DFT-r2SCAN predicts that CaPd5Au7 (Imm2) has a R(450 nm) of 50 %, a R(550 nm) of 52 %, a R(633 nm) of 56 % and a R(650 nm) of 57 %.
DFT-r2SCAN gives W2As3 (#12) a R(450 nm) of 44 %, a R(550 nm) of 44 %, a R(633 nm) of 44 % and a R(650 nm) of 45 %.
DFT-r2SCAN gives SrCoGa4 (#51) a R(450 nm) of 56 %, a R(550 nm) of 56 %, a R(633 nm) of 56 % and a R(650 nm) of 55 %.
DFT-r2SCAN predicts that NbNi5Cu2 (I4/mmm) has a R(450 nm) of 61 %, a R(550 nm) of 63 %, a R(633 nm) of 65 % and a R(650 nm) of 66 %.
DFT-r2SCAN gives Rh5IrIn6 (P2/m) a R(450 nm) of 45 %, a R(550 nm) of 48 %, a R(633 nm) of 49 % and a R(650 nm) of 50 %.
DFT-r2SCAN gives BaAg6As2 (#123) a R(450 nm) of 47 %, a R(550 nm) of 46 %, a R(633 nm) of 42 % and a R(650 nm) of 43 %.
DFT-r2SCAN gives Sr2CaAg2 (#127) a R(450 nm) of 61 %, a R(550 nm) of 63 %, a R(633 nm) of 72 % and a R(650 nm) of 73 %.
DFT-r2SCAN gives HfPt2Zn2 (#70) a R(450 nm) of 51 %, a R(550 nm) of 54 %, a R(633 nm) of 55 % and a R(650 nm) of 55 %.
DFT-r2SCAN gives LaAg3Al2 (#191) a R(450 nm) of 43 %, a R(550 nm) of 58 %, a R(633 nm) of 60 % and a R(650 nm) of 59 %.
DFT-r2SCAN predicts that Ca2IrCuAl4 (#38) has a R(450 nm) of 47 %, a R(550 nm) of 48 %, a R(633 nm) of 55 % and a R(650 nm) of 56 %.
DFT-r2SCAN predicts that Hf8C3P2N3 (#164) has a R(450 nm) of 40 %, a R(550 nm) of 59 %, a R(633 nm) of 63 % and a R(650 nm) of 62 %.
DFT-r2SCAN predicts that Sr3PdSn3Ge2 (#189) has a R(450 nm) of 51 %, a R(550 nm) of 50 %, a R(633 nm) of 54 % and a R(650 nm) of 55 %.
DFT-r2SCAN predicts that Y10Sn4C3 (I4/mmm) has a R(450 nm) of 40 %, a R(550 nm) of 44 %, a R(633 nm) of 45 % and a R(650 nm) of 45 %.
r2SCAN+rVV10 gives CeEuP2 (#166) a R(450 nm) of 36 %, a R(550 nm) of 40 %, a R(633 nm) of 43 % and a R(650 nm) of 42 %.
DFT-r2SCAN gives YbCoGa5 (#123) a R(450 nm) of 63 %, a R(550 nm) of 55 %, a R(633 nm) of 53 % and a R(650 nm) of 53 %.
DFT-r2SCAN gives Sc4InGaO (#63) a R(450 nm) of 43 %, a R(550 nm) of 46 %, a R(633 nm) of 51 % and a R(650 nm) of 51 %.
DFT-r2SCAN gives Mg14GaSn (#123) a R(450 nm) of 85 %, a R(550 nm) of 84 %, a R(633 nm) of 85 % and a R(650 nm) of 85 %.
DFT-r2SCAN predicts that PrRhSn (#189) has a R(450 nm) of 46 %, a R(550 nm) of 55 %, a R(633 nm) of 47 % and a R(650 nm) of 46 %.
DFT-r2SCAN gives Zr2Sb (#12) a R(450 nm) of 50 %, a R(550 nm) of 52 %, a R(633 nm) of 52 % and a R(650 nm) of 52 %.
DFT-r2SCAN predicts that YMgZr (#59) has a R(450 nm) of 61 %, a R(550 nm) of 65 %, a R(633 nm) of 65 % and a R(650 nm) of 65 %.
DFT-r2SCAN predicts that AgZr6N4 (#63) has a R(450 nm) of 48 %, a R(550 nm) of 54 %, a R(633 nm) of 58 % and a R(650 nm) of 58 %.
DFT-r2SCAN gives Ta2NbCr (P4/mmm) a R(450 nm) of 53 %, a R(550 nm) of 53 %, a R(633 nm) of 56 % and a R(650 nm) of 57 %.
DFT-r2SCAN gives WPdB (#63) a R(450 nm) of 55 %, a R(550 nm) of 60 %, a R(633 nm) of 61 % and a R(650 nm) of 61 %.
DFT-r2SCAN gives TiW4Cr (#12) a R(450 nm) of 55 %, a R(550 nm) of 57 %, a R(633 nm) of 57 % and a R(650 nm) of 58 %.
DFT-r2SCAN gives LiMgGe (Pmmn) a R(450 nm) of 55 %, a R(550 nm) of 43 %, a R(633 nm) of 51 % and a R(650 nm) of 52 %.
DFT-r2SCAN gives La2YRh4Ge3 (#115) a R(450 nm) of 44 %, a R(550 nm) of 51 %, a R(633 nm) of 47 % and a R(650 nm) of 46 %.
DFT-r2SCAN gives tetragonal WSi2 (I4/mmm) a R(450 nm) of 52 %, a R(550 nm) of 46 %, a R(633 nm) of 44 % and a R(650 nm) of 44 %.
DFT-r2SCAN gives TaAgAu2 (#123) a R(450 nm) of 48 %, a R(550 nm) of 61 %, a R(633 nm) of 66 % and a R(650 nm) of 67 %.
DFT-r2SCAN gives Ti2NbAl (Cmcm) a R(450 nm) of 54 %, a R(550 nm) of 55 %, a R(633 nm) of 55 % and a R(650 nm) of 55 %.
r2SCAN+rVV10 predicts that Hf2NbTe2 (#139) has a R(450 nm) of 41 %, a R(550 nm) of 41 %, a R(633 nm) of 39 % and a R(650 nm) of 39 %.
DFT-r2SCAN predicts that MoIrPt2 (Pmm2) has a R(450 nm) of 70 %, a R(550 nm) of 68 %, a R(633 nm) of 67 % and a R(650 nm) of 67 %.
DFT-r2SCAN predicts that Y2NiRh2 (Immm) has a R(450 nm) of 54 %, a R(550 nm) of 57 %, a R(633 nm) of 55 % and a R(650 nm) of 55 %.